Q: What does DFT (LDA) give for the cadmium mercury zinc telluride Cd2Hg2ZnTe5 in Imm2?
A: The ΔHf is -0.17 eV per atom.